Computed values

r2SCAN shifted to the HSE06 gap predicts that NaBa4F10 (C2/m) has a direct absorption onset at α = 1 μm⁻¹ of 3.75 eV, a calculated excess of the optical onset over the energy gap of 0.27 eV, a direct absorption onset at α = 10 μm⁻¹ of 5.19 eV, a direct absorption coefficient at 589 nm of 0.00 per μm and a photovoltaic efficiency limit of a 0.5 μm film from direct optical transitions of 0.5 %.
r2SCAN+U+rVV10 shifted to the HSE06 gap predicts that RbSrMnCl5 (C2/c) has a direct absorption onset at α = 1 μm⁻¹ of 5.80 eV, a calculated excess of the optical onset over the energy gap of 0.22 eV, a direct absorption onset at α = 10 μm⁻¹ of 6.76 eV, a direct absorption coefficient at 589 nm of 0.00 per μm and a photovoltaic efficiency limit of a 0.5 μm film from direct optical transitions of 0.0 %.
r2SCAN+rVV10 shifted to the HSE06 gap gives RbAgCu2Cl4 (I222) a direct absorption onset at α = 1 μm⁻¹ of 4.37 eV, a calculated excess of the optical onset over the energy gap of 1.08 eV, a direct absorption onset at α = 10 μm⁻¹ of 4.89 eV, a direct absorption coefficient at 589 nm of 0.00 per μm and a photovoltaic efficiency limit of a 0.5 μm film from direct optical transitions of 0.0 %.
r2SCAN shifted to the HSE06 gap gives Rb2Nb3O5Cl7 (C2/c) a direct absorption onset at α = 1 μm⁻¹ of 3.80 eV, a calculated excess of the optical onset over the energy gap of 0.10 eV, a direct absorption onset at α = 10 μm⁻¹ of 4.03 eV, a direct absorption coefficient at 589 nm of 0.00 per μm and a photovoltaic efficiency limit of a 0.5 μm film from direct optical transitions of 0.3 %.